Relaxed structures from a DFT study of one Sr atom on free-standing monolayer 1H-MoSe2 with a vacancy of one Mo and three of its Se neighbours (cut from the upper face)

They can include metastable forms and reference structures, such as a clean host or a free molecule. Learned potentials proposed many of the starting structures, and made any amorphous part.

A slab (Mo26Se51Sr), relaxed in r2SCAN+rVV10:
78
Lattice="14.8664 8.5831 0 -14.8664 8.5831 0 0 0 17" pbc="T T F"
Se 9.798 7.605 6.37
Se 13.192 7.683 6.356
Se -3.372 13.27 6.364
Se 3.33 13.335 6.418
Se 0.015 13.379 6.373
Se 3.238 1.946 6.513
Se -3.148 1.963 6.497
Se -8.233 4.766 6.503
Se -4.91 4.751 6.525
Se 4.914 4.755 6.528
Se -6.583 7.613 6.519
Se 6.561 7.627 6.506
Se -9.908 7.668 6.475
Se -4.952 10.45 6.507
Se -8.28 10.469 6.517
Se -1.62 10.486 6.529
Se 1.636 10.499 6.541
Se 4.955 10.478 6.512
Se 8.286 10.494 6.493
Se -6.677 13.307 6.461
Se -1.567 4.734 6.551
Se 1.597 4.709 6.574
Se -3.266 7.611 6.553
Se 0.011 7.609 6.588
Se 3.269 7.619 6.553
Se -13.493 7.882 6.948
Mo 11.513 8.455 7.913
Mo -1.762 14.356 7.881
Mo 1.717 14.348 7.991
Mo -9.924 5.74 8.126
Mo -11.525 8.605 8.119
Mo 8.255 8.571 8.133
Mo -6.61 11.425 8.149
Mo -3.3 11.456 8.141
Mo -0.006 11.541 8.149
Mo -4.985 14.285 8.054
Mo 1.662 2.809 8.243
Mo -6.581 5.707 8.172
Mo -3.265 5.692 8.2
Mo 3.283 5.705 8.207
Mo 6.589 5.712 8.157
Mo -8.248 8.561 8.175
Mo -4.942 8.568 8.188
Mo -1.636 8.598 8.218
Mo 1.647 8.604 8.221
Mo 4.941 8.583 8.186
Mo -9.92 11.428 8.187
Mo 6.62 11.434 8.155
Mo 9.952 11.406 8.15
Mo 3.31 11.473 8.159
Mo -1.533 2.886 8.253
Mo 0.006 5.695 8.255
Se 0.003 1.43 9.453
Se 9.972 7.571 9.728
Se 11.647 10.293 9.736
Se -3.285 13.458 9.713
Se -0.045 13.705 9.685
Se -4.935 4.714 9.825
Se 4.962 4.755 9.837
Se -9.942 7.609 9.812
Se -6.598 7.609 9.838
Se 6.619 7.625 9.815
Se -8.246 10.476 9.824
Se -4.94 10.505 9.815
Se 4.955 10.512 9.823
Se 8.285 10.471 9.801
Se -1.636 10.568 9.822
Se 1.636 10.578 9.825
Se -6.592 13.348 9.774
Se 3.261 13.435 9.768
Se 6.593 13.354 9.796
Se -1.654 4.717 9.902
Se 1.675 4.691 9.886
Se -3.295 7.619 9.856
Se 0.007 7.645 9.89
Se 3.303 7.631 9.863
Se -11.557 10.41 9.87
Sr 13.158 7.673 10.644

A slab (Mo26Se51Sr), relaxed in r2SCAN+rVV10:
78
Lattice="14.8664 8.5831 0 -14.8664 8.5831 0 0 0 17" pbc="T T F"
Sr -0.001 1.765 6.484
Se -0.001 13.307 6.949
Se -3.323 13.307 7.009
Se 3.322 13.307 7.009
Se -3.296 1.922 7.068
Se 3.295 1.922 7.068
Se -8.248 4.763 7.1
Se -4.946 4.766 7.144
Se 4.944 4.766 7.144
Se 8.247 4.763 7.1
Se -9.855 7.649 7.056
Se -6.579 7.623 7.119
Se -3.29 7.622 7.137
Se 3.288 7.622 7.137
Se 6.578 7.623 7.119
Se 9.853 7.649 7.056
Se -8.245 10.487 7.116
Se -4.948 10.47 7.104
Se -1.639 10.466 7.113
Se 1.637 10.466 7.113
Se 4.946 10.47 7.104
Se 8.243 10.487 7.116
Se -1.64 4.724 7.151
Se 1.639 4.724 7.151
Se -0.001 7.591 7.17
Se -13.323 7.791 7.397
Se 13.322 7.791 7.397
Mo -1.654 14.274 8.563
Mo 1.653 14.274 8.563
Mo -9.936 5.735 8.717
Mo 9.934 5.735 8.717
Mo -11.456 8.585 8.692
Mo 11.454 8.585 8.691
Mo -3.298 11.453 8.744
Mo -0.001 11.49 8.736
Mo 3.296 11.453 8.744
Mo -6.61 5.721 8.776
Mo -3.297 5.732 8.807
Mo -0.001 5.671 8.827
Mo 3.295 5.732 8.808
Mo 6.609 5.721 8.776
Mo -8.234 8.57 8.773
Mo -4.941 8.584 8.785
Mo -1.652 8.584 8.798
Mo 1.65 8.584 8.798
Mo 4.94 8.584 8.785
Mo 8.232 8.57 8.773
Mo -9.895 11.418 8.78
Mo -6.586 11.439 8.76
Mo 6.584 11.439 8.76
Mo 9.894 11.418 8.78
Mo -1.842 2.892 8.877
Mo 1.84 2.892 8.877
Se -0.001 1.465 9.624
Se -3.231 13.424 10.339
Se 3.229 13.424 10.339
Se -0.001 13.574 10.315
Se -4.968 4.754 10.436
Se 4.967 4.754 10.436
Se -9.922 7.596 10.407
Se -6.598 7.623 10.44
Se 6.596 7.623 10.44
Se 9.92 7.597 10.407
Se -8.226 10.486 10.426
Se -4.93 10.511 10.426
Se -1.636 10.539 10.414
Se 1.635 10.539 10.414
Se 4.928 10.511 10.426
Se 8.225 10.486 10.426
Se -6.567 13.358 10.4
Se 6.566 13.358 10.4
Se -1.669 4.764 10.516
Se 1.667 4.764 10.516
Se -3.304 7.641 10.462
Se -0.001 7.62 10.453
Se 3.302 7.641 10.462
Se -11.498 10.373 10.491
Se 11.496 10.373 10.491

A slab (Mo26Se51Sr), relaxed in r2SCAN+rVV10:
78
Lattice="14.8664 8.5831 0 -14.8664 8.5831 0 0 0 17" pbc="T T F"
Sr 0.001 15.415 5.832
Se -9.848 7.663 7.736
Se 9.846 7.663 7.736
Se -3.396 13.301 7.666
Se -0.002 13.29 7.688
Se 3.393 13.302 7.666
Se -3.263 1.971 7.782
Se 3.262 1.972 7.782
Se -1.612 4.732 7.846
Se 1.61 4.732 7.846
Se -8.211 4.766 7.794
Se -4.93 4.784 7.824
Se 4.928 4.784 7.824
Se 8.209 4.766 7.794
Se -6.579 7.635 7.818
Se -3.285 7.621 7.84
Se 3.283 7.621 7.84
Se 6.577 7.635 7.818
Se -8.274 10.499 7.813
Se -4.968 10.468 7.807
Se -1.656 10.461 7.813
Se 1.654 10.461 7.813
Se 4.966 10.468 7.808
Se 8.271 10.5 7.813
Se -0.001 7.598 7.87
Se 13.262 7.798 7.95
Se -13.265 7.799 7.953
Mo -1.801 14.297 9.252
Mo 1.798 14.297 9.252
Mo -9.905 5.741 9.396
Mo 9.902 5.74 9.395
Mo -11.467 8.598 9.365
Mo 11.466 8.596 9.364
Mo -3.313 11.467 9.435
Mo -0.001 11.471 9.422
Mo 3.312 11.467 9.435
Mo -1.646 2.838 9.509
Mo 1.644 2.838 9.509
Mo -4.941 2.872 9.467
Mo 4.939 2.872 9.467
Mo -6.587 5.731 9.473
Mo -3.287 5.718 9.495
Mo -0.001 5.678 9.524
Mo 3.285 5.718 9.495
Mo 6.585 5.731 9.473
Mo -8.25 8.579 9.462
Mo -4.944 8.583 9.486
Mo -1.652 8.589 9.502
Mo 1.65 8.589 9.502
Mo 4.942 8.584 9.486
Mo 8.248 8.579 9.462
Mo -6.614 11.445 9.457
Mo 6.612 11.445 9.457
Se -0.001 1.325 10.42
Se -0.001 13.63 10.913
Se -8.277 4.785 11.093
Se -4.951 4.761 11.139
Se 4.949 4.761 11.139
Se 8.275 4.785 11.092
Se -9.942 7.606 11.093
Se -6.608 7.635 11.137
Se 6.606 7.635 11.137
Se 9.941 7.605 11.092
Se -11.582 10.395 11.119
Se 11.58 10.394 11.118
Se -8.266 10.496 11.118
Se -4.945 10.519 11.118
Se 4.943 10.518 11.118
Se 8.264 10.496 11.118
Se -1.64 10.558 11.11
Se 1.638 10.558 11.11
Se -3.286 13.439 11.057
Se 3.284 13.439 11.057
Se -1.664 4.69 11.168
Se 1.662 4.691 11.168
Se -3.298 7.633 11.158
Se -0.001 7.625 11.163
Se 3.296 7.633 11.159

A slab (Mo26Se51Sr), relaxed in r2SCAN+rVV10:
78
Lattice="14.8664 8.5831 0 -14.8664 8.5831 0 0 0 17" pbc="T T F"
Se -9.883 7.638 6.737
Se 9.88 7.638 6.736
Se -3.339 13.318 6.688
Se -0.002 13.324 6.668
Se 3.336 13.318 6.689
Se -4.924 4.732 6.817
Se 4.922 4.732 6.817
Se -6.601 7.61 6.79
Se -3.295 7.615 6.804
Se -0.001 7.611 6.836
Se 3.293 7.615 6.804
Se 6.598 7.611 6.79
Se -8.308 10.475 6.802
Se -4.981 10.467 6.77
Se -1.651 10.478 6.783
Se 1.649 10.478 6.783
Se 4.978 10.467 6.77
Se 8.306 10.475 6.801
Se -6.639 13.331 6.778
Se 6.637 13.331 6.778
Se -3.154 1.948 6.872
Se 3.153 1.948 6.872
Se -1.592 4.738 6.865
Se 1.59 4.738 6.865
Se -13.353 7.772 7.083
Se 13.352 7.772 7.083
Mo -1.695 14.23 8.314
Mo 1.691 14.23 8.315
Mo -6.592 5.706 8.45
Mo 6.59 5.706 8.45
Mo -11.494 8.509 8.391
Mo 11.492 8.508 8.39
Mo -4.961 8.577 8.447
Mo 4.959 8.578 8.447
Mo -6.626 11.421 8.435
Mo -3.326 11.445 8.414
Mo 3.324 11.445 8.414
Mo 6.624 11.421 8.435
Mo -0.001 11.474 8.415
Mo -4.948 14.299 8.401
Mo 4.946 14.299 8.402
Mo -3.295 5.726 8.48
Mo -0.001 5.734 8.537
Mo 3.294 5.726 8.48
Mo -8.262 8.557 8.453
Mo -1.658 8.595 8.464
Mo 1.656 8.595 8.464
Mo 8.26 8.557 8.453
Mo -9.944 11.409 8.482
Mo 9.942 11.409 8.482
Mo -1.623 2.972 8.637
Mo 1.622 2.972 8.637
Sr 0.001 16.546 9.895
Se -4.957 4.742 10.122
Se 4.955 4.742 10.122
Se -9.927 7.568 10.104
Se -6.606 7.613 10.108
Se 6.604 7.613 10.107
Se 9.925 7.568 10.104
Se -3.319 7.654 10.12
Se -0.001 7.687 10.145
Se 3.317 7.654 10.12
Se -8.264 10.467 10.111
Se -4.96 10.496 10.091
Se -1.657 10.532 10.082
Se 1.655 10.532 10.082
Se 4.958 10.496 10.091
Se 8.262 10.466 10.111
Se -6.596 13.339 10.075
Se 6.594 13.338 10.075
Se -3.293 13.382 10.053
Se 3.291 13.381 10.053
Se -0.002 13.471 10.059
Se -1.704 4.863 10.224
Se 1.702 4.863 10.224
Se -11.598 10.357 10.153
Se 11.596 10.356 10.153
Se -0.001 2.163 10.332

A slab (Mo26Se51Sr), relaxed in r2SCAN+rVV10:
78
Lattice="14.8664 8.5831 0 -14.8664 8.5831 0 0 0 17" pbc="T T F"
Se -3.278 1.893 6.783
Se 3.303 1.91 6.796
Se -1.671 4.901 6.759
Se 1.669 4.872 6.783
Se -9.831 7.603 6.8
Se 9.786 7.58 6.759
Se -3.385 13.285 6.782
Se 3.367 13.295 6.8
Se -0.003 13.351 6.796
Se -0.006 1.877 6.875
Se -8.204 4.737 6.917
Se -4.93 4.741 6.915
Se 4.93 4.741 6.921
Se -6.58 7.609 6.929
Se 6.569 7.61 6.925
Se 13.238 7.65 6.876
Se -3.306 7.672 6.925
Se 0.004 7.713 6.907
Se 3.305 7.666 6.926
Se -8.29 10.473 6.924
Se -4.987 10.471 6.925
Se -1.641 10.526 6.921
Se 1.652 10.526 6.924
Se 4.987 10.477 6.929
Se 8.296 10.482 6.915
Se -6.677 13.307 6.907
Se -13.307 7.683 6.987
Mo -1.567 3.021 8.327
Mo 11.466 8.43 8.327
Mo 1.613 2.974 8.364
Mo -11.5 8.495 8.387
Mo -1.769 14.281 8.364
Mo 1.759 14.294 8.387
Mo -4.865 2.809 8.534
Mo -9.911 5.722 8.511
Mo -3.27 5.73 8.548
Mo 0.001 5.742 8.492
Mo 9.894 5.711 8.493
Mo 8.269 8.55 8.548
Mo -6.569 5.7 8.581
Mo 3.275 5.728 8.553
Mo 6.571 5.701 8.58
Mo -8.267 8.552 8.564
Mo -4.957 8.584 8.596
Mo -1.652 8.626 8.58
Mo 1.656 8.626 8.582
Mo 4.954 8.584 8.596
Mo -9.982 11.396 8.553
Mo -6.642 11.42 8.582
Mo 6.646 11.422 8.582
Mo -3.324 11.466 8.552
Mo 0.006 11.53 8.552
Mo 3.327 11.467 8.564
Sr -0.053 0.031 9.507
Se -2.948 1.702 10.043
Se 3.001 1.749 10.104
Se -0.014 13.693 10.105
Se -4.884 4.708 10.208
Se -1.587 4.731 10.16
Se 1.586 4.725 10.162
Se 4.896 4.721 10.218
Se -8.261 4.769 10.208
Se 8.26 4.767 10.205
Se -9.98 7.604 10.176
Se -6.612 7.611 10.241
Se -3.286 7.625 10.234
Se 0.001 7.63 10.204
Se 3.288 7.625 10.238
Se 6.619 7.617 10.234
Se 9.976 7.592 10.16
Se -8.326 10.461 10.225
Se -4.96 10.506 10.238
Se 4.97 10.504 10.241
Se 8.347 10.459 10.208
Se -1.641 10.566 10.218
Se 1.644 10.563 10.225
Se -3.299 13.43 10.161
Se 3.29 13.424 10.176

A slab (Mo26Se51), relaxed in r2SCAN+rVV10:
77
Lattice="14.8664 8.5831 0 -14.8664 8.5831 0 0 0 17" pbc="T T F"
Se -3.358 1.939 6.77
Se 3.358 1.94 6.769
Se -1.689 4.827 6.803
Se 1.689 4.827 6.803
Se -9.842 7.633 6.803
Se 9.842 7.633 6.803
Se -3.336 13.29 6.803
Se 0 13.288 6.769
Se 3.335 13.29 6.803
Se -8.247 4.761 6.902
Se -4.966 4.77 6.906
Se 4.966 4.77 6.906
Se 8.246 4.761 6.902
Se -6.587 7.627 6.909
Se -3.311 7.649 6.909
Se 0 7.644 6.902
Se 3.311 7.649 6.909
Se 6.586 7.627 6.91
Se -8.253 10.499 6.906
Se -4.969 10.474 6.909
Se -1.648 10.481 6.906
Se 1.648 10.481 6.906
Se 4.968 10.474 6.909
Se 8.253 10.499 6.906
Se 0 1.763 7.152
Se -13.34 7.702 7.152
Se 13.34 7.702 7.152
Mo -1.696 2.919 8.374
Mo 1.696 2.919 8.374
Mo -11.491 8.594 8.374
Mo 11.49 8.594 8.374
Mo -1.679 14.237 8.374
Mo 1.679 14.237 8.374
Mo -4.931 2.847 8.542
Mo 4.931 2.847 8.542
Mo -9.945 5.742 8.506
Mo 0 5.684 8.506
Mo 9.944 5.741 8.506
Mo -8.255 8.574 8.55
Mo -3.315 11.445 8.55
Mo 3.314 11.445 8.55
Mo 0 11.473 8.542
Mo -6.606 5.725 8.567
Mo -3.298 5.731 8.55
Mo 3.298 5.731 8.55
Mo 6.606 5.725 8.567
Mo -4.956 8.583 8.582
Mo -1.655 8.583 8.567
Mo 1.655 8.583 8.567
Mo 4.955 8.583 8.582
Mo 8.254 8.574 8.55
Mo -6.606 11.442 8.567
Mo 6.605 11.442 8.567
Se -3.137 1.812 10.123
Se 3.137 1.812 10.123
Se -0.001 13.544 10.123
Se -4.939 4.749 10.207
Se -1.627 4.694 10.152
Se 1.627 4.695 10.152
Se 4.939 4.749 10.207
Se -8.298 4.791 10.195
Se 8.298 4.791 10.196
Se -9.988 7.645 10.152
Se -6.621 7.628 10.231
Se -3.296 7.619 10.231
Se 0 7.585 10.196
Se 3.296 7.619 10.231
Se 6.62 7.628 10.231
Se 9.988 7.645 10.152
Se -8.285 10.486 10.207
Se -4.951 10.502 10.231
Se -1.644 10.515 10.207
Se 1.643 10.515 10.207
Se 4.95 10.503 10.231
Se 8.285 10.486 10.207
Se -3.252 13.41 10.152
Se 3.252 13.41 10.152
